Computed values

Formula & Symmetry & Functional & Calculated bandgap energy [eV] \\
\hline
Mg2Pd9Ag & P4/mmm & r2SCAN & 0.0 \\
MnSr$_{5}$S$_{6}$ & C2/m, #12 & HSE06 & 3.3 \\
LiNaRbBr$_{3}$ & C2/m, #12 & HSE06 & 5.4 \\
CeNa$_{2}$Cs$_{2}$S$_{4}$ & C2/m, #12 & HSE06 & 2.1 \\
BiPoI & P3m1, #156 & HSE06 & 1.1 \\
WNi$_{2}$ZnO$_{6}$ & R3, #146 & HSE06 & 3.7 \\
MnCrV4O12 & P1 & r2SCAN+U & 0.3 \\
Mn$_{5}$B$_{3}$ & I4/mcm, #140 & r2SCAN & 0.0 \\